Calculated properties

crystal; symmetry; functional; net magnetization [μB/atom]
Al4CoU; P-62m; DFT-PBEsol; 0.27